Within rev-vdW-DF2, NiSb2Te4 (R-3m) is found to have a mean density of states in a window of roughly ±0.2 eV centred on EF of 0.680 states/eV per atom.

The (0001) surface of BaSn3 (P63/mmc) (5.4 Å film) was studied in PBE+D3(BJ) (remark: doubtful), where its mean density of states in a window of roughly ±0.2 eV centred on EF equals 0.498 states/eV per atom.

The (010) surface of Nb2WVO8 (Cmm2) (6.8 Å film) was studied in PBEsol (remark: not the ground state; doubtful), where its mean density of states in a window of roughly ±0.2 eV centred on EF equals 0.458 states/eV per atom and its largest local spin magnetic moment μ_spin equals 1.263 Bohr magnetons.

a body-centered tetragonal indium metal(100) slab (10.1 Å film) was studied in WC (remark: doubtful), where its mean density of states in a window of roughly ±0.2 eV centred on EF equals 0.558 states/eV per atom.

The (010) surface of W2MoGe2Si4 (Imm2) (9.8 Å film) was studied in r2SCAN, where its mean density of states in a window of roughly ±0.2 eV centred on EF equals 0.544 states/eV per atom.

CrVP2 (Imm2) was studied in PBE, where its mean density of states in a window of roughly ±0.2 eV centred on EF equals 0.617 states/eV per atom and its mean Fermi velocity ⟨vF⟩ equals 2.831 10⁵ m/s.

Within LDA, the (10-10) surface of MgYGa (P-62m) (18.5 Å film) is found to have a mean density of states in a window of roughly ±0.2 eV centred on EF of 0.521 states/eV per atom.

The (11-20) surface of iron palladium (FePd) (P-6m2) (4.1 Å film) was studied in PBE, where its mean density of states in a window of roughly ±0.2 eV centred on EF equals 1.134 states/eV per atom, its spin polarization near the Fermi level equals -65.70 % and its largest local spin magnetic moment μ_spin equals 3.094 Bohr magnetons.

Within PBEsol, Hf2Ga (I4/mcm) is found to have a mean density of states in a window of roughly ±0.2 eV centred on EF of 0.957 states/eV per atom.

a rock-salt cadmium(II) telluride(110) slab (Fm-3m) (12.9 Å film) was studied in LDA, where its mean density of states in a window of roughly ±0.2 eV centred on EF equals 0.333 states/eV per atom.

The (110) surface of bcc Fe (Im-3m) (13.8 Å film) was studied in PBE, where its mean density of states in a window of roughly ±0.2 eV centred on EF equals 1.047 states/eV per atom, its spin polarization near the Fermi level equals 23.34 % and its largest local spin magnetic moment μ_spin equals 2.488 Bohr magnetons.

Within PBEsol, a PdNiBi2(11-20) slab (P-3m1) (8.5 Å film) is found to have a mean density of states in a window of roughly ±0.2 eV centred on EF of 0.629 states/eV per atom.